Within r2SCAN+rVV10 on rescaled r2SCAN geometries, N3Ta4 (I4/mmm) is found to have an E_form of -1.1 eV/atom.